Computed values

According to EAM (force field), the Ti-Fe-Ni-Al compound TiFeNiAl [F-43m] has a VRH shear modulus G of 32.68 GPa, a Young's modulus (Voigt–Reuss–Hill average) of 89.42 GPa, a single-crystal elastic constant C11 of 125.7 GPa, a single-crystal elastic constant C12 of 106.5 GPa, a single-crystal elastic constant C44 of 69.41 GPa and a Poisson's ratio (Voigt–Reuss–Hill average) of 0.368.
According to PET-OMat-S (machine-learned potential), the hafnium palladium zinc silicide HfPdZnSi<sub>2</sub> [I-4m2] has a volume per atom of 15.6 Å^3/atom.
At the GW (G0W0 from HSE06) level, WZ aluminum arsenide (uniaxial strain ε = +1.2% along [0001]) shows a calculated band gap of 2.62 eV. Measurements on unstrained AlAs (F-43m) find a band gap of 2.16 eV (298 K).
At the PET-MAD-S 1.6 (machine-learned potential) level, GaAl2As2Sb [I-4m2] shows a single-crystal elastic constant C44 of 45.22 GPa, a Poisson's ratio (Voigt–Reuss–Hill average) of 0.260, a calculated Vickers hardness (empirical relation) of 5.269 GPa, a longitudinal sound speed in the polycrystalline material of 4.960 km/s, a v<sub>t</sub> (polycrystal) of 2.824 km/s and a θ<sub>D</sub>^el of 319.6 K.